| compound | symmetry | case | theory | remark | electron affinity [eV] | observed |
|---|---|---|---|---|---|---|
| Ge3SeSn2Te4(010) surface | Cm, No. 8 | thickness t = 4.2 Å | HSE06 | doubtful: the k-mesh, or the interpolation on it, may be too coarse | 3.65 | - |
| lithium niobate (LiNbO3) | - | (0001)-cut slab, t ≈ 9 Å, outermost Li atoms replaced with H | HSE06@PBE | - | 3.78 | - |
| Mg2Ge3O8 | - | (100) film, about 10 Å thick (on the ordered crystal's own axes) | PBEsol | - | 2.34 | - |
| Ga3AlN3P | Cm | (010) surface, 6.7 Å film | LDA | - | 4.00 | - |
| wurtzite cadmium telluride(10-10) surface | P63mc, No. 186 | thickness t = 16.2 Å | r²SCAN | - | 4.09 | CdTe (zinc blende, F-43m): electron affinity = 4.28 eV (300 K) |
| SSeW | R3m, No. 160 | 2D form, 4L | r²SCAN | doubtful | 5.71 | - |
| AlAs3In4P2(100) surface | I-4m2, No. 119 | thickness t = 4.2 Å | vdW-DF-cx | - | 3.51 | - |
| Sc2InY2N5 | Immm | (010) surface, 4.7 Å film | revTPSS | - | 2.39 | - |
| PbSnBr6 | R3 | sheet, 1 layer | r²SCAN | doubtful | 5.18 | - |
| Al4OSSeTe | - | 2D form | PBEsol+D3(BJ) | doubtful | 4.27 | - |
| monoclinic zirconia(001) surface | P21/c, No. 14 | thickness t = 10.4 Å | HSE06@PBE | - | 2.79 | ZrO2 (phase not stated): electron affinity = 2.5 eV |
| rutile hafnium oxide(001) surface | - | thickness t = 8.0 Å | WC | - | 1.96 | HfO2 (phase not stated): electron affinity = 2.5 eV |
| gallium antimonide (GaSb) | - | (110)-oriented surface, thickness t = 4.4 Å | PBE | - | 3.91 | electron affinity = 4.06 eV (single crystal, (110) face, photoelectric threshold minus gap) |
| PbSnTe2(110) surface | P4/mmm, No. 123 | thickness t = 19.4 Å | RPBE | - | 3.49 | - |
| silicon phosphide (SiP) | - | 2D form | AM05 | - | 3.87 | - |
| vacancy-ordered double perovskite potassium hexabromoplatinate(IV) | - | (111)-oriented surface, thickness t = 18.3 Å | r²SCAN | - | 5.05 | - |
| Zn2SSe | P3m1 | (11-20) surface, 3.8 Å film | BLYP+D3 | - | 2.40 | - |
| rutile magnesium fluoride(001) surface | P42/mnm, No. 136 | thickness t = 10.8 Å | TPSS | - | 1.55 | - |
| Ca2IP(11-20) surface | R-3m, No. 166 | thickness t = 17.2 Å | r2SCAN+D3(BJ) | - | 2.24 | - |
| CdCl2-type CoCl2 | R-3m | sheet, 1 layer | MS2 | - | 5.15 | - |
| BGeLiO4(100) surface | I-4, No. 82 | thickness t = 6.8 Å | LDA | - | 4.19 | - |
| CdZn3O4 | Cm | (010) surface, 6.6 Å film | PBE | - | 4.82 | - |
| zinc-blende BP | F-43m | (110) surface, 11.2 Å film | rev-vdW-DF2 | - | 5.47 | - |
| skippenite (Bi2Se2Te) | R-3m | sheet, 3 layers | PBE+D3(BJ) | - | 4.81 | - |